The (010) surface plane of ordered Mo₀.₇₅W₀.₂₅Si₂ in Immm (3.9 Å thin film) was studied in PBE, where its work function equals 4.46 eV.